DFT results

formula; space group; functional; remark; result
NiFe; R-3m; r²SCAN; doubtful: it includes the strain energy of another functional's geometry; ΔHf 0.00 eV/atom
Y3Sc2AlN6; #156; GGA-PBE; doubtful: the gap is so narrow that the bands may be inverted; average electron effective mass 0.24 m₀